According to DFT-r2SCAN, V6NiP in P3 has a lattice parameter a of 6.545 Å, a c lattice constant of 7.989 Å, a density ρ of 6.645 g/cc, a mean nearest-neighbour distance of 2.353 Å and a mean separation ⟨d⟩ between nickel and its 12 closest neighbors of 2.606 Å. According to r²SCAN+D3(BJ), a substitutional As impurity at the O site (As_O) (3-fold site) in orthorhombic copper germanate in Pmma (1 in 18) (remark: not the ground state) has a lattice parameter a of 8.676 Å, a unit-cell parameter b of 2.962 Å, a c lattice constant of 4.929 Å, an average distance from the dopant site to its 3 nearest neighbors of 2.298 Å and a relative change in mean atomic volume of 7.702 %. According to DFT-r2SCAN, a substitutional Fe impurity at the Ni site (Fe_Ni) in wolframite-type nickel molybdate (1 in 4) (remark: not the ground state) has a lattice parameter a of 4.586 Å, a unit-cell parameter b of 5.662 Å, a c lattice constant of 4.878 Å, an average distance from the dopant site to its 6 nearest neighbors of 2.045 Å and a relative change in mean atomic volume of 0.671 %. According to DFT-r2SCAN, Sc2Pd2Ge in C2/c has a lattice parameter a of 9.150 Å, a unit-cell parameter b of 5.826 Å, a c lattice constant of 7.055 Å, a density ρ of 7.066 g/cc, a mean nearest-neighbour distance of 2.647 Å and a ∠(a, c) of the conventional cell of 110.2 degrees. At the DFT-HSE06 level, Bi substituting for P in MgGeP2 in I-42d (5% Bi) shows a lattice parameter a of 5.798 Å, a c lattice constant of 10.70 Å, an average distance from the dopant site to its 4 nearest neighbors of 2.722 Å and a relative change in mean atomic volume of 2.032 %. According to DFT-r2SCAN, TiNb4C4 in I4/m has a lattice parameter a of 7.019 Å and a c lattice constant of 4.484 Å. According to DFT-PBEsol, TiV2NbO8 in Pm has a lattice parameter a of 6.077 Å, a unit-cell parameter b of 3.872 Å, a c lattice constant of 8.563 Å, a density ρ of 3.054 g/cc, a mean nearest-neighbour distance of 1.838 Å and a ∠(a, c) of the conventional cell of 90.00 degrees. According to DFT-r2SCAN, a substitutional F impurity at the O site (F_O) (next to 2 Cu) in LuCuO3 in Pnma (1 in 24) has a lattice parameter a of 6.037 Å, a unit-cell parameter b of 6.975 Å, a c lattice constant of 5.139 Å, an average distance from the dopant site to its 2 nearest neighbors of 1.997 Å and a relative change in mean atomic volume of 0.076 %. At the DFT-r2SCAN level, TiIr2Al8 in Immm shows a lattice parameter a of 3.930 Å, a unit-cell parameter b of 7.547 Å and a c lattice constant of 11.37 Å. At the DFT-r2SCAN level, a substitutional Ga impurity at the Al site (Ga_Al) in BeAl2SiN4 in I-42m (1 in 16) shows a lattice parameter a of 4.223 Å, a c lattice constant of 8.456 Å, an average distance from the dopant site to its 4 nearest neighbors of 1.919 Å and a relative change in mean atomic volume of 0.266 %. At the DFT-r2SCAN level, a substitutional Al impurity at the Ge site (Al_Ge) (site 1 of 4) in Ge2Si in P-3m1 (1 in 24) shows a lattice parameter a of 3.962 Å, a c lattice constant of 19.32 Å, an average distance from the dopant site to its 4 nearest neighbors of 2.437 Å and a relative change in mean atomic volume of 0.474 %. At the DFT-r2SCAN level, Sc6AlN7 in R-3m shows a lattice parameter a of 3.141 Å and a c lattice constant of 53.73 Å. According to DFT-r2SCAN, a substitutional Mo impurity at the Pd site (Mo_Pd) in PdIn in Pm-3m (1 in 16) has a lattice parameter a of 3.269 Å, an average distance from the dopant site to its 8 nearest neighbors of 2.838 Å and a relative change in mean atomic volume of 0.176 %. According to DFT-r2SCAN, Mo substituting for Cu in Cu2O in Pn-3m (1 in 32) has a lattice parameter a of 4.265 Å, an average distance from the dopant site to its 2 nearest neighbors of 2.093 Å and a relative change in mean atomic volume of 1.326 %. At the DFT-r2SCAN level, Au substituting for Cu (next to 6 Ag and 6 Cu) in Ag2Cu7 in R-3 (1 in 28) shows a lattice parameter a of 4.614 Å, a c lattice constant of 19.13 Å, an average distance from the dopant site to its 12 nearest neighbors of 2.709 Å and a relative change in mean atomic volume of 1.653 %. According to DFT-PBEsol, a sheet of YI3 (yttrium iodide) has a lattice parameter a of 4.115 Å, a unit-cell parameter b of 9.725 Å and a thickness d from the bottommost to the topmost atom of 4.691 Å. At the DFT-PBEsol level, a substitutional Cu impurity at the Mn site (Cu_Mn) in CrMn2Pt in P4/mmm (6.25% Cu) (remark: doubtful) shows a lattice parameter a of 3.709 Å, a c lattice constant of 3.602 Å, an average distance from the dopant site to its 12 nearest neighbors of 2.625 Å and a relative change in mean atomic volume of 0.504 %. According to DFT-r2SCAN, a substitutional In impurity at the Ge site (In_Ge) in LiNbO3-type zinc metagermanate (1 in 8) has a lattice parameter a of 5.051 Å, a c lattice constant of 13.33 Å, an average distance from the dopant site to its 6 nearest neighbors of 2.117 Å and a relative change in mean atomic volume of 3.549 %. According to DFT-r2SCAN, a substitutional Se impurity at the Sb site (Se_Sb) in In6P2As3Sb in P-4m2 (1 in 4) has a lattice parameter a of 4.321 Å, a c lattice constant of 18.36 Å, an average distance from the dopant site to its 4 nearest neighbors of 2.757 Å and a relative change in mean atomic volume of -0.053 %. According to DFT-HSE06, a substitutional Co impurity at the Al site (Co_Al) in Y3AlO6 in Cmc2_1 (1 in 4) has a lattice parameter a of 8.814 Å, a unit-cell parameter b of 11.05 Å, a c lattice constant of 5.354 Å, an average distance from the dopant site to its 4 nearest neighbors of 1.859 Å and a relative change in mean atomic volume of 0.444 %. At the DFT-HSE06 level, ordered Mg0.625Zn0.375O in R-3m shows a lattice parameter a of 2.990 Å and a c lattice constant of 58.64 Å. At the DFT-r2SCAN level, NbPd7 in I4/mmm shows a lattice parameter a of 3.952 Å, a c lattice constant of 15.49 Å, a density ρ of 11.50 g/cc, a mean nearest-neighbour distance of 2.742 Å and a minimum atomic pair distance r_min of 2.726 Å. According to DFT-r2SCAN, Sr2Rh4Sn3Bi in P-4m2 has a lattice parameter a of 4.615 Å and a c lattice constant of 10.65 Å. At the DFT-r2SCAN level, a substitutional Te impurity at the S site (Te_S) (2-fold site) in In2S3 (indium(III) sulfide) in I4_1md (1 in 18) shows a lattice parameter a of 7.339 Å, a c lattice constant of 11.50 Å, an average distance from the dopant site to its 2 nearest neighbors of 2.717 Å and a relative change in mean atomic volume of 0.685 %.